Simulation summary

The (010) surface of TiTaAl4 (Amm2) (5.9 Å film) was studied in DFT (PBE), where its density of states within about 0.2 eV of the Fermi level equals 0.612 states/eV per atom. The (11-20) surface plane of Co2AsI (P-6m2) (10.8 Å film) was studied in r2SCAN meta-GGA, where its density of states within about 0.2 eV of the Fermi level equals 0.838 states/eV per atom. Within DFT (PBEsol), AgW3 (Pm-3m) is found to have a density of states within about 0.2 eV of the Fermi level of 0.555 states/eV per atom and a mean Fermi velocity of 6.307 10⁵ m/s. Within DFT-LDA, the (010) surface plane of Ti2SiGe (C2/m) (5.4 Å film) is found to have a density of states within about 0.2 eV of the Fermi level of 0.970 states/eV per atom. A freestanding sheet of In3Te4 (R-3m) (2 layers) was studied in PBE+D3, where its density of states within about 0.2 eV of the Fermi level equals 0.221 states/eV per atom. The (11-20) surface plane of Cu3Co (R-3m) (6.2 Å film) was studied in DFT (PBEsol), where its density of states within about 0.2 eV of the Fermi level equals 0.703 states/eV per atom, its spin polarisation near the Fermi level equals -53.74 % and its largest spin moment on one atom equals 1.778 μB. Within DFT-LDA, MoTiS4 (Cm) is found to have a density of states within about 0.2 eV of the Fermi level of 0.587 states/eV per atom, a shear modulus (Hill average) of 36.97 GPa and a Young's modulus (Hill average) of 93.82 GPa. The (110) surface plane of Al5Ni4Co (P4/m) (18.3 Å film) was studied in DFT (PBE), where its density of states within about 0.2 eV of the Fermi level equals 0.546 states/eV per atom, its spin polarisation near the Fermi level equals 2.50 % and its largest spin moment on one atom equals 0.298 μB. Within DFT-LDA, a freestanding sheet of BiNbCl (P3m1) (1 layer) is found to have a density of states within about 0.2 eV of the Fermi level of 0.549 states/eV per atom. The (10-10) surface plane of Sn3Cu2AuNi6 (P-3m1) (7.3 Å film) was studied in DFT (PBEsol), where its density of states within about 0.2 eV of the Fermi level equals 0.705 states/eV per atom. Within DFT (PBEsol), the (010) surface plane of AuPd2Mn3 (Cmmm) (6.0 Å film) is found to have a density of states within about 0.2 eV of the Fermi level of 0.603 states/eV per atom, a spin polarisation near the Fermi level of -41.87 % and a largest spin moment on one atom of 4.138 μB. Within DFT (PBEsol), the (0001) surface of omega-Zr (P6/mmm) (5.2 Å film) is found to have a density of states within about 0.2 eV of the Fermi level of 1.452 states/eV per atom. Within DFT (PBEsol), the (11-20) surface plane of GeSiCSn (R3m) (5.7 Å film) is found to have a density of states within about 0.2 eV of the Fermi level of 0.480 states/eV per atom. The (11-20) surface plane of V2ScN2Br (P-6m2) (6.2 Å film) was studied in DFT (PBE), where its density of states within about 0.2 eV of the Fermi level equals 0.714 states/eV per atom. The (100) surface of TaWO4 (Cmmm) (14.0 Å film) was studied in DFT (PBEsol), where its density of states within about 0.2 eV of the Fermi level equals 0.466 states/eV per atom. Within r2SCAN meta-GGA, the (001) surface plane of MnS2 (Pa-3) (5.4 Å film) (remark: doubtful) is found to have a density of states within about 0.2 eV of the Fermi level of 0.123 states/eV per atom and a spin polarisation near the Fermi level of -71.80 %.